DFT results

## RhSb3S8 (R-3m)
rev-vdW-DF2 results
E_form: -0.3 eV/atom

## BaSrCa2Zr2Ti2O12 (R3m)
SevenNet-l3i5 (machine-learned potential) results
highest Γ-point phonon frequency of the simulation cell: 848.4 cm⁻¹